Simulation summary

formula; space group; case; functional; remark; result
hexagonal YPd2Al3 intermetallic; P6/mmm, No. 191; in the UPd2Al3 lattice; PET-OMat-S (machine-learned potential); -; "Voigt–Reuss–Hill shear modulus 59.66 GPa; Young's modulus (Voigt–Reuss–Hill average) 152.3 GPa; elastic stiffness constant C11 185.0 GPa; elastic stiffness constant C12 69.46 GPa; elastic stiffness constant C13 75.73 GPa; elastic stiffness constant C33 214.0 GPa"
monoclinic GeH2Cl2; C2/m, No. 12; -; DFT (LDA); doubtful: it relaxed to a cell whose proportions differ from the given one's by over 8%; calculated band gap 2.46 eV
UAu2; Cmmm; -; BEEF-vdW; -; E_f -0.36 eV/atom
cubic VPtPdCu intermetallic; F-43m, No. 216; -; SCAN+rVV10; -; "D(E) averaged from about 0.2 eV below to about 0.2 eV above EF 0.892 states/eV per atom; average Fermi velocity 2.397 10⁵ m/s"
orthorhombic Ti2BiSb3 (titanium bismuth antimonide); Fmm2, No. 42; +1% isotropic strain within the (001) plane; HSEsol; -; D(E) averaged from about 0.2 eV below to about 0.2 eV above EF 0.190 states/eV per atom
monoclinic Sr2Pd2Ag intermetallic; C2/c, No. 15; -; PBEsol+U; -; D(E) averaged from about 0.2 eV below to about 0.2 eV above EF 0.327 states/eV per atom
monoclinic V3Te4 (vanadium telluride); C2/m, No. 12; -; DFT (r2SCAN); -; "D(E) averaged from about 0.2 eV below to about 0.2 eV above EF 0.548 states/eV per atom; spin polarization around the Fermi energy 15.11 %; largest local magnetic moment (spin contribution) 2.216 μB"
triclinic Cd2Zn2Hg2S3Se3; P1, No. 1; ordered, space group P1, 56% unlike pairs; DFT-PBEsol; -; relative energy vs. Cm ordering -0.180 meV/atom